DFT (r2SCAN) predicts that Ca₃P₄ (#43) (for T = 300 K) has a frequency below which phonons contribute 50% of κ_L in 100 nm grains of 76 cm^-1 and a frequency below which phonons contribute 90% of κ_L in 100 nm grains of 156 cm^-1.